{"compound": "Cs2NaCrF6", "space_group": "R-3m", "system": "(01-12) surface, ending in Cs over F, from the bulk band edges", "method": "r2SCAN+U", "EA [eV]": 0.8}
{"compound": "CuSeO4", "space_group": "P21/m", "system": "(120) surface, ending in O over O, from the bulk band edges", "method": "HSE06", "EA [eV]": 5.4}
{"compound": "Sr4CaTe5", "space_group": "I4/mmm", "system": "(112) surface, ending in SrTe over SrTe and CaTe, from the bulk band edges", "method": "r2SCAN+rVV10", "EA [eV]": 2.6}
{"compound": "(11-20)-oriented Cu3NbTe3Se surface", "space_group": "R3m", "system": "a half-occupied layer of Cu2Te2 termination above CuNbTeSe, from the bulk band edges", "method": "HSE06", "EA [eV]": 3.3}
{"compound": "(10-10)-oriented KZnSb surface", "space_group": "P63/mmc", "system": "Zn (out of ZnSb) termination above Sb (out of ZnSb) and 2 K, from the bulk band edges", "method": "r2SCAN+rVV10", "EA [eV]": 1.9}
{"compound": "nitratine (NaNO3)", "space_group": "R-3c", "system": "(10-11) surface, ending in half a plane of NaO2 over NO, from the bulk band edges", "method": "HSE06", "EA [eV]": 2.5}
{"compound": "(10-12)-oriented LaCrTeO6 surface", "space_group": "P-31c", "system": "2 O termination above 2 O and CrTe, from the bulk band edges", "method": "HSE06", "EA [eV]": 2.8}
{"compound": "Sr2MgWO6 (strontium magnesium tungstate)", "space_group": "I4/m", "system": "(001) slab, MgWO4 termination above Sr2O2, from the bulk band edges", "method": "HSE06", "EA [eV]": 2.6}